{"compound": "rutile tin(IV) oxide", "system": "indium–hydrogen complex (In_{Sn}–H_{i}), charge 0, C1 symmetry, local vibrational mode: the 3rd highest of 3, a bend or wag of H across its bond to O", "method": "r²SCAN", "remark": "may lie within the host's longitudinal optical band", "harmonic wavenumber shift Δν for ¹⁸O-for-¹⁶O substitution at one oxygen atom 0.98 Å from the defect's hydrogen [cm-1]": -4.2}
{"compound": "layered hexagonal (held flat) GaN with B on 4.17% of the cation sites", "system": "stress-free, one quasi-random Ga46B2N48 cell", "method": "r2SCAN+rVV10", "V per cation [Å^3]": 22.17, "unit-cell c/a ratio": 1.489}
{"compound": "Si(100) (2×1) reconstructed surface with every dimer atom capped by one Cl", "system": "reaction Ge2H6 → GeH2(GeH3)* + H* (opening one of the surface's Si-Si bonds), cell footprint 1.18 nm², gas pressure set to 10 Pa", "method": "transition-state theory on rev-vdW-DF2//r2SCAN+rVV10", "remark": "this method missed its lab check on sticking probabilities; a lower path may exist; with estimated vibrations", "log10 k_fwd (k_fwd in s⁻¹, adsorbed reactant) at 250 °C": -7.8}
{"compound": "an isolated pair of neutral V and Rh atoms", "system": "lowest electronic state found, head-on collision, by centre-of-mass energy", "method": "scalar-relativistic CCSD(T)", "remark": "not checked against measurements", "distance of closest approach at 30 eV [angstrom]": 1.223, "distance of closest approach at 100 eV [angstrom]": 1.006, "distance of closest approach at 300 eV [angstrom]": 0.800, "distance of closest approach at 3000 eV [angstrom]": 0.4116}
{"compound": "oxygen vacancy near the interface of (0001)-oriented Al0.25Ga0.75N with Al2O3", "system": "2.7 Å into the amorphous Al2O3 from interface 1, the Ga face, (0001), of Al0.25Ga0.75N against Al2O3, total charge +1, reaction: H in the O vacancy → the vacancy + H on a nearby anion", "method": "r²SCAN", "remark": "one path at one site in one model; only H's modes are counted, with one too many at the saddle; not checked against measurements", "vibrational zero-point term in the forward activation barrier for ¹H [eV]": -0.039, "zero-point energy of the transition state minus that of the reactant state, with deuterium [eV]": -0.028, "ZPE correction to the reverse activation energy (H) [eV]": -0.096, "ΔE_ZPE,rev (D) [eV]": -0.068, "ZPE correction to the reaction energy (H) [eV]": 0.057, "ZPE correction to the reaction energy (D) [eV]": 0.040}
{"compound": "2×1-reconstructed Ge(001), otherwise Cl-terminated", "system": "reaction B2H6(g) → BH3* + BH3(g) (dissociative adsorption) at the two atoms of one dimer (bare Ge and bare Ge), surface cell area 2.56 nm²", "method": "r2SCAN+rVV10", "remark": "the saddle covers only part of the step", "R(B-Ge) in the transition-state geometry, new bond [angstrom]": 2.32, "transition-state interatomic distance of the B–B bond broken in the reaction [angstrom]": 1.94, "R(B-H) in the transition-state geometry, shorter of the two bonds broken [angstrom]": 1.36, "transition-state interatomic distance of the B–H bond broken in the reaction, larger of two values [angstrom]": 1.97, "lower limit of the transition-state imaginary frequency [cm-1]": 261}
{"compound": "pair of neutral Ne and Al atoms in vacuum", "system": "energetically lowest electronic state obtained", "method": "scalar-relativistic r2SCAN", "E_HOMO at R = 1.5 Å [eV]": -2.96, "E_HOMO at R = 1.6 Å [eV]": -2.99, "E_HOMO at R = 1.8 Å [eV]": -3.05, "E_HOMO at R = 2 Å [eV]": -3.10, "E_HOMO at R = 2.2 Å [eV]": -3.16, "E_HOMO at R = 2.4 Å [eV]": -3.20}
{"compound": "a-SiO2 slab with 4.1 surface OH per nm²", "system": "reaction Mo(CO)6 → Mo(CO)5* + CO at a full inhibitor layer of pivalic acid (bound by tBuCOOH + OH* → C5H9O2* + H2O; 2.8 per nm²), cell footprint 1.45 nm², gas pressure set to 10 Pa", "method": "transition-state theory on ωB97M-V//r2SCAN+rVV10", "remark": "not checked against measurements; one patch of a glass that a learned potential made; the slab has a lower form; with estimated vibrations", "log10 of the net rate per site in s⁻¹ at 150 °C, for this reaction in the absence of competing ones": -16.0, "log10 of the net rate per site in s⁻¹ at 250 °C, for this reaction in the absence of competing ones": -13.0, "log10 of the net rate per site in s⁻¹ at 350 °C, for this reaction in the absence of competing ones": -11.0}